Computed values

According to B2GP-PLYP-D3(BJ)//ωB97X-D3(BJ), the gas-phase dissociative electron attachment e⁻ + Ru(acac)3 → Ru(acac)2 + acac⁻ (acac: acetylacetonato) (remark: not checked against measurements) has a thermochemical threshold energy at 0 K of 0.52 eV.
At the r²SCAN+rVV10 level, the etch step (*Ge)(*GeH)(*Si)SiH + H2O(g) → (*Ge)(*GeH)SiH(OH) + *SiH (H2O breaking the Si-Si back bond) on Si0.5Ge0.5(100)-(2×1):H (one H per dimer atom) (reacting Si initially bonded to H (1.49 Å), Si (2.36 Å), Ge (2.40 Å) and Ge (2.45 Å), breaking the 2.36 Å bond, cell area 1.22 nm²) (remark: one random arrangement of the alloy) shows a change in the cell's outward dipole (at the transition state, from the surface before the step) of 0.22 e Å, a Hirshfeld charge of the reacting O atom (at the transition state) of -0.14 e, a Hirshfeld charge of the reacting H atom (at the transition state) of 0.08 e and a change in the cell's outward dipole (with the products adsorbed, from the surface before the step) of 0.17 e Å.
According to HSE06 + Boltzmann transport with a constant relaxation time, ZrTi2Ga4 [I4/mmm] (r2SCAN structure) (remark: the same calculation in r2SCAN missed its lab check on Hall coefficients for a constant mean free path; so anisotropic that a polycrystal's value can lie far from the mean) has an ordinary weak-field Hall coefficient at 295 K (negative if electron-like) (field along a) of 3.10 ×10⁻¹⁰ m³/C, an ordinary weak-field Hall coefficient at 295 K (negative if electron-like) (field along c) of 5.30 ×10⁻¹⁰ m³/C and an ordinary weak-field Hall coefficient at 295 K (negative if electron-like) (averaged over directions) of 3.83 ×10⁻¹⁰ m³/C.
According to PBEsol on HSE06 geometries, zinc on the aluminum site (ZnAl) in sapphire (Al2O3) (charge 0, spin 1/2, about C1 symmetry, nucleus: Al with 6 O at 1.85 to 1.96 Å, 1.89 Å from the atom with the most spin) (remark: not a gapped ground state in this method; the isotropic part lacks core polarization) has an isotropic ²⁷Al hyperfine coupling a of -7.61 MHz and an axial ²⁷Al hyperfine coupling b (A∥ = a + 2b) of 0.31 MHz.
At the HSE06 on r²SCAN+rVV10 geometries level, Al in place of Zr paired with a vacancy of O at the 180° domain wall on (010) in polar orthorhombic (Pca21) ZrO2 (with the tetragonal pattern reversed and the polar layers in register, which is locally Pbca, charge +1, defect at (0, 0, 0) and (0.25, -0.25, 0.25) of the non-polar parent's cell, 3-fold O site, one defect per 54 Å² of wall, wall moving with oxygen crossing the cation plane) (remark: not checked against measurements; a lower path may be missing; uncorrected for its images' field, which can attract the wall) shows a barrier for the wall to step through the defect (easier direction) of 0.895 eV, a barrier for the wall to step through the defect (harder direction) of 0.980 eV, a highest overall climb for the wall to pass the defect (easier direction) of 1.016 eV and a highest overall climb for the wall to pass the defect (harder direction) of 1.017 eV.
At the r²SCAN+rVV10 level, vacancy-compensated Yb-doped Pca2₁ Hf0.5Zr0.5O2, Yb on 6.25% of cation sites and vacancies on 1.56% of O sites (stress-free cell, one SQS of composition Hf15Zr15Yb2O63, uniform +P to -P reversal, polar ↔ spacer layers) (remark: 4f levels left out) shows a volume per cation site (at the transition state) of 33.75 Å³ and a calculated band gap (at the transition state) of 4.15 eV.
According to RPBE, a single Ti atom adsorbed on Ta(110) (before reaction with the surface) (remark: the same calculation in r2SCAN+rVV10 missed its lab check) has a binding energy against the free atom (positive if bound) of 4.43 eV.
According to PBEsol on HSE06 geometries, the vacancy-vacancy pair (VO–VO) in ZnO (charge +1, spin 1/2, about C1 symmetry, nucleus: Zn with 3 O at 1.94 to 1.95 Å, with the most spin) (remark: this charge is never the stable one) has a quadrupole coupling eQVzz/h of ⁶⁷Zn of 40.1 MHz and a net spin on the atom (in its Voronoi cell) of 0.152 electrons.
According to ωB97M-V//ωB97X-D3(BJ), the gas-phase dissociative ionization e⁻ + ZrMe(OMe) → ZrMe + OCH3⁺ (rearranged) + 2 e⁻ (remark: not checked against measurements; a ground state's spin is unsure) has a thermochemical threshold energy at 0 K of 12.05 eV.
According to ωB97M-V//ωB97X-D3(BJ), the gas-phase dissociation Ti(OiPr)4 → Ti(OiPr)3 + OiPr (remark: not checked against measurements) has a bond dissociation energy at 0 K of 4.03 eV.
According to DFT-r2SCAN, yttrium on the gallium site (YGa) in corundum-type Ga2O3 has a unpaired electrons (charge +1) of 1 and a unpaired electrons (charge 0) of 0.0.
According to scalar-relativistic r²SCAN, an isolated pair of neutral C and Ni atoms (lowest electronic state found, spin-unrestricted) has an expectation value of S² (1.4 Å apart) of 0.00.
At the rev-vdW-DF2 level, Ti(NH2)Br4 on the mixed nitrogen/titanium-terminated TiN (100) surface (remark: this method missed its lab check) shows a formation energy (against Ti(s), HBr(g), NH3(g) and H2(g)) of -8.96 eV.
At the HSE06 on r²SCAN geometries level, an O atom (bonded to 3 Ga at 1.90 to 1.98 Å) in InGaZnO4 quenched into the amorphous state at 3 K ps⁻¹ (pristine, quenched model 3) (remark: such values missed their lab check; a learned potential made the glass) shows a quadrupole coupling C_Q of ¹⁷O of 3.55 MHz.
At the r²SCAN+rVV10 level, polar orthorhombic ZrO2 (space group Pca2_1) with 3.12% of the cations replaced by Lu and 3.12% by Ta (stress-free cell, one SQS of composition Zr30LuTaO64, uniform +P to -P reversal, polar ↔ spacer layers) (remark: not checked against measurements; the band's highest image may be no saddle; another path to the same state is lower) shows a switching barrier of 102.8 meV per formula unit.
According to one-shot HSE06 on r²SCAN+rVV10 orbitals and geometries, a freestanding HfO2 membrane with (112) faces and 8 cation layers, derived from the tetragonal P42/nmc polymorph (indices based on a 3.6 × 3.6 × 5.2 Å unit cell, 1×2 in-plane supercell, no adsorbates) (remark: this method missed its lab check; it may have no barrier to the lower form; only metastable; the k-mesh can miss a band edge) has an ionisation energy (from the bulk band edge, mean of both faces) of 7.91 eV.
At the PBE0-D3(BJ)//ωB97X-D3(BJ) level, gaseous OsMe3⁻ (singlet, anion of: trimethylosmium) shows an electronic energy of the triplet relative to the singlet of 0.32 eV.
At the DFT (LDA) level, tetragonal (P42/nmc) ZrO2:Be with Be at a cation-site fraction of 3.12% and compensating V_O at an O-site fraction of 1.56% (ε_xx = ε_yy = -2% referred to the polar phase's (111) plane, this phase's own lowest-energy orientation, one SQS realization, Zr31BeO63) (remark: not checked against measurements) shows a shortest edge of the pseudocubic cell of 5.011 Å, a middle edge of the pseudocubic cell of 5.016 Å and a longest edge of the pseudocubic cell of 5.113 Å.
At the a collision-limit estimate on ωB97M-V//PBE0-D3(BJ) level, the gas-phase reaction TeMe(OiPr) → TeMe + OiPr (remark: not checked against measurements; spin-orbit coupling is treated only roughly) shows a log10 of an upper bound on the high-pressure rate constant in s⁻¹ (200 °C) of -4.9, a log10 of an upper bound on the high-pressure rate constant in s⁻¹ (300 °C) of -0.8 and a log10 of an upper bound on the high-pressure rate constant in s⁻¹ (400 °C) of 2.1.
At the dielectric-dependent range-separated hybrid r²SCAN level, Ni adatom on free-standing monolayer InSe (remark: the defect holds the carrier little better than the perfect sheet does; such values missed their lab check) shows a transition level above valence band (+2/+1) of -0.06 eV, a transition level below conduction band (+2/+1) of 3.24 eV and a transition level relative to the vacuum level (+2/+1) of -7.01 eV.
According to rev-vdW-DF2, SiMe3(NHSiMe3) adsorbed on bare β-Mo2N(001) (molecular adsorption, coverage 0.69 nm⁻²) (remark: the same calculation in r2SCAN+rVV10 missed its lab check; the surface is metastable, as it has a lower form; at best metastable, as a reacted form is lower in r2SCAN+rVV10) has an adsorption energy (negative if bound) of -1.07 eV.
According to PBE0-D3(BJ)//ωB97X-D3(BJ), the gas-phase ligand exchange MoCp(CO)2(NO) + AlCl3 → MoCl(CO)2(NO) + AlCpCl2 (remark: not checked against measurements) has a reaction enthalpy at 298 K of 142.7 kJ/mol.
According to transition-state theory on rev-vdW-DF2//r²SCAN+rVV10, the reaction [C5H13O2Si]* + Hf(NMe2)4 → NMe2* + [C5H13O2Si]Hf(NMe2)3* (Hf(NMe2)4 = tetrakis(dimethylamido)hafnium) at a full inhibitor layer of trimethoxy(propyl)silane (bound by Si(nPr)(OMe)3 → SiC5H13O2* + CH2O* + ½ H2; 2.0 per nm²) on clean (110) facet of Mo (1.54 nm² surface unit cell, gas-phase pressure of 10 Pa) (remark: not checked against measurements; a product has no bond to the surface, and might desorb; an unconfirmed saddle; other bonds change too; with estimated vibrations) has a log10 of the net rate per site in s⁻¹, ignoring competing reactions (150 °C) of -27.6, a log10 of the net rate per site in s⁻¹, ignoring competing reactions (250 °C) of -23.5 and a log10 of the net rate per site in s⁻¹, ignoring competing reactions (350 °C) of -20.7.
At the rev-vdW-DF2 level, the CH3CN* + O* → CH2CN* + OH* step on the (111) surface of Cu (remark: not checked against measurements) shows a reaction energy (each species adsorbed separately) of 0.00 eV.